| Formula | Case | Theory | Shortest Pd-Cu distance from the solute [Å] | Bader charge of the Pd solute [e] | Voronoi volume of the Pd solute [Å³] |
|---|---|---|---|---|---|
| Pd impurity at the Σ9 (114)[1-10] symmetric tilt grain boundary in face-centered cubic Cu | lowest-energy site, one solute atom per 1.08 nm² | r²SCAN | 2.58 | -0.36 | 13.2 |